C₁₂H₁₀Br₄Hg₂N₄ [No. 2] / r²SCAN+rVV10 / electron effective mass at 10° from [110]: 2.4 m_e / electron m* at 5° relative to the a–b plane normal: 5.1 m_e / electron mass in a direction 32° away from the perpendicular to the b–c plane: 14 m_e
C12H16Cl2O2 [P21/c] / r²SCAN+rVV10 / electron effective mass along a direction 2° from [100]: 4.7 m_e / conduction-band effective mass along b: 9.0 m_e
C₅H₁₂ClGaO [No. 14] / r²SCAN+rVV10 / electron effective mass along a direction 13° from [100]: 0.51 m_e / electron effective mass perpendicular to that direction: 0.59 m_e
NpScRb₂Te₄ [No. 10] / r²SCAN+rVV10 / conduction-band effective mass along b: 0.35 m_e / electron effective mass at 10° from [101]: 0.88 m_e / electron effective mass at 2° from [101̄]: 1.8 m_e
Ga₂CdTe₂Se₂ [No. 5] / r²SCAN+rVV10 / electron effective mass along a direction 9° from [100]: 0.16 m_e / electron m* at 9° relative to the a–b plane normal: 0.20 m_e / conduction-band effective mass along b: 0.25 m_e
Y₂Se₂S [No. 12] / r²SCAN+rVV10 / electron effective mass along a direction 17° from [100]: 0.52 m_e / conduction-band effective mass along b: 0.57 m_e / electron m* at 17° relative to the a–b plane normal: 2.7 m_e
Ag8SF6 [R-3] / r2SCAN / in-plane (ab) electron effective mass: 0.39 m_e / electron effective mass along [001]: 0.42 m_e
C₈H₄O₄Sn [No. 5] / r²SCAN+rVV10 / conduction-band effective mass along b: 1.2 m_e / electron effective mass along a direction 4° from [100]: 7.5 m_e / electron m* at 4° relative to the a–b plane normal: 24 m_e
ErYO2Te [P21/m] / r2SCAN / electron effective mass at 10° from [101̄]: 0.43 m_e / conduction-band effective mass along b: 0.80 m_e / electron effective mass at 18° from [101]: 0.99 m_e
FeY₂LiO₆ [No. 148] / r²SCAN+U / in-plane (ab) electron effective mass: 5.7 m_e / electron effective mass along [001]: 1.9 m_e
K3Ag3Ta2S8 [C2/c] / r²SCAN+rVV10 / conduction-band effective mass along b: 3.1 m_e / electron effective mass along [001]: 3.6 m_e / conduction-band effective mass along the bc-plane normal: 5.7 m_e
C₁₄H₄O₆ [No. 14] / r²SCAN+rVV10 / conduction-band effective mass along b: 0.81 m_e / effective mass of electrons along the crystallographic a axis: 1.3 m_e
Ga₂Zn₃CdAg₂S₈ [No. 1] / r2SCAN / electron effective mass along a direction 2° from [100]: 0.18 m_e / electron effective mass at 10° from the b axis: 0.21 m_e / electron m* at 9° relative to the a–b plane normal: 0.21 m_e
Ag₂CaSe₂ [No. 164] / r2SCAN / in-plane (ab) electron effective mass: 0.17 m_e / electron effective mass along [001]: 0.14 m_e
RbBF₄ (rubidium tetrafluoroborate) [No. 62] / r2SCAN / conduction-band effective mass along b: 0.56 m_e / electron effective mass along [001]: 0.58 m_e / effective mass of electrons along the crystallographic a axis: 0.59 m_e
Nb₂PS₁₀ [No. 18] / r²SCAN+rVV10 / electron effective mass along [001]: 1.5 m_e / effective mass of electrons along the crystallographic a axis: 1.9 m_e / conduction-band effective mass along b: 2.9 m_e